Calculated properties

1. PbOsO3 [I41/amd], neutral Os vacancy, 40-atom cell, from the pure elements: BEEF-vdW (remark: doubtful: it includes the strain energy of another functional's geometry) E_form 2.3 eV
2. Ta2Nb4As3P3 [C2, #5], neutral antisite phosphorus on the niobium sublattice (site 3 of 3), 36-atom cell, from the pure elements: HSE (remark: doubtful: it includes the strain energy of another functional's geometry) E_form 4.4 eV
3. MgCdZn2O4 [P-42m], neutral Zn-on-Mg antisite, 32-atom cell, from the pure elements: r²SCAN E_form 2.5 eV
4. BaRuPtO6 (barium ruthenium platinum oxide) [P312, #149], neutral interstitial copper, 27-atom cell, from the pure elements: r²SCAN E_form -0.8 eV
5. BaAgSi (barium silver silicide) [Immm, #71], neutral antisite silicon on the silver sublattice, 24-atom cell, from the pure elements: r2SCAN+SOC (remark: doubtful: it includes the strain energy of another functional's geometry) E_form -0.5 eV
6. cubic perovskite TlMnCl3, neutral chlorine monovacancy, 30-atom cell, from the pure elements: GGA-PBEsol E_form 3.6 eV
7. In3Ga4As2Sb5 [P1], neutral Sb vacancy (site 4 of 5), 28-atom cell, from the pure elements: GGA-PBEsol E_form 2.3 eV
8. Sr-Pd-Ga compound Sr3PdGa3 [P-1, #2], neutral palladium monovacancy, 28-atom cell, from the pure elements: r2SCAN+SOC (remark: doubtful: it includes the strain energy of another functional's geometry) E_form 2.0 eV
9. UOSe [P4/nmm, #129], neutral interstitial lithium, 24-atom cell, from the pure elements: GGA-PBEsol E_form 0.1 eV
10. Rb5CoTeO2 [P4/mmm, #123], neutral rubidium monovacancy (13-fold site), 36-atom cell, from the pure elements: r²SCAN E_form 1.1 eV
11. La-Pd compound La3Pd [Cmcm, #63], neutral lanthanum monovacancy (14-fold site), 24-atom cell, Pd-rich: LDA (remark: doubtful: it includes the strain energy of another functional's geometry) E_form 1.7 eV
12. K2PdO2 (potassium palladium oxide) [Cmc21, #36], neutral palladium monovacancy, 30-atom cell, from the pure elements: r2SCAN+D3(BJ) E_form 2.5 eV